First-principles data

InBTeF4 in F-43m by PBEsol -> E_f -1.9 eV/atom
lutetium scandium oxide in P3m1 by SevenNet-0 (machine-learned potential) -> volume per atom 12 Å³ per atom
ordered CsSnBr1.5I1.5 in Cmmm, -1% uniaxial strain parallel to [100] by PBEsol -> cell parameter a 11.84 angstrom, b 12.36 angstrom, c-axis lattice parameter 5.744 angstrom, density 4.439 g/cc, mean nearest-neighbour (NN) spacing 3.128 angstrom, shortest Cs–neighbor distance in the first coordination shell 3.834 angstrom
Cu2Te in Fm-3m by PET-OMat-S (machine-learned potential) -> volume per atom 19 Å³ per atom
Ag2InSb in I4/mmm, P = 4 GPa by PBEsol -> volume per atom 20 Å³ per atom
Zn2SSe in P-4m2 by CHGNet 0.3.0+D3(BJ) (machine-learned potential) (remark: without LO-TO splitting) -> highest phonon wavenumber at q = 0 (without LO–TO splitting) 266 cm^-1
Sc5AlN6 in C2/m, +0.5% uniaxial strain parallel to [100] by MACE-MPA-0 (machine-learned potential) -> E_strained − E_unstrained 0.299 meV atom⁻¹, σ (uniaxial, tension positive) 1.728 GPa
ordered W0.5Mo0.5O3 in Cmmm by r2SCAN (remark: doubtful) -> hole conductivity effective mass (directional harmonic mean) 1.905 m_0
Se2S in C2 by LDA -> volume per atom 22 Å³ per atom
cubic perovskite lead metastannate by PBEsol (remark: without LO-TO splitting) -> highest phonon wavenumber at q = 0 (without LO–TO splitting) 677 cm^-1
Fe3Co3Ni4 in P4mm by PBE -> E_f 0.0 eV/atom
KCO2 in Pbam, +4.5% shear strain between [010] and [001] by PBE -> mean nearest-neighbour (NN) spacing 1.655 angstrom, shortest O–neighbor distance in the first coordination shell 1.264 angstrom, longest O–neighbour distance in the first coordination sphere 1.268 angstrom
Ag2LaPS4 in C2/m by PBEsol -> density 5.558 g/cc, mean nearest-neighbour (NN) spacing 2.572 angstrom, cell parameter a 11.61 angstrom, b 3.872 angstrom, c-axis lattice parameter 6.962 angstrom, cell angle beta (conventional cell) 101.3 deg
ordered In0.2Ga0.8N in R3m, under biaxial strain of -3% in the (0001) plane by LDA -> volume per atom 11 Å³ per atom
Sc4InN5 in R-3m by PET-MAD-S 1.6 (machine-learned potential) -> K_0 197 GPa
PdAu4 in C2/m, under biaxial strain of +3% in the (010) plane by EAM (force field) -> E_strained − E_unstrained 16.41 meV atom⁻¹, mean in-plane normal stress in the tension-positive convention 5.215 GPa
GeBiGaTe4 in P2 by LDA -> volume per atom 31 Å³ per atom
ordered Ge0.125Si0.875 in Pm by GFN1-xTB (tight binding) -> volume per atom 22 Å³ per atom
KNiN3O9 in P-6c2 by PBE+U -> total magnetic moment per atom 0.0 μB per atom
Sr2TiRuO6 in P4/mmm by PBEsol -> frequency of the lowest Γ-point optical mode (negative values denote imaginary frequencies) 97.47 cm^-1
LaSc2RuO6 in R3 by PBEsol (remark: without LO-TO splitting) -> highest phonon wavenumber at q = 0 (without LO–TO splitting) 622 cm^-1
GeSiS2Se2 in C2, +0.5% uniaxial strain along [001] by PBEsol -> electron band mass 0.55 m_0
Ba2TiPbO6 in Amm2, under biaxial strain of +3.6% in the (100) plane by SevenNet-l3i5 (machine-learned potential) -> volume per atom 16 Å³ per atom
YGe2SbTe5 in P3m1, ordered P3m1 structure with 10% unlike-atom pairs by PBEsol (remark: doubtful: it includes the strain energy of another functional's geometry) -> energy difference ΔE with respect to the P3m1 arrangement having 20% dissimilar-atom pairs 62.21 meV atom⁻¹